Calculated properties

Task: estimate the r²SCAN result for a (101)-oriented surface of tetragonal LaAuO (P4/nmm) (3.5 Å film).
Answer: surface formation energy 0.73 J/m²

Q: What does r²SCAN give for a Ti_Y center in orthorhombic YIrGa (Pnma) (1 in 8)?
A: The lattice parameter a is 6.722 Å, the b lattice parameter is 4.315 Å, the length of lattice vector c is 7.661 Å, the avg. dopant–NN distance (16 neighbors) is 3.169 Å and the lattice volume change on a per-atom basis is -2.261 %.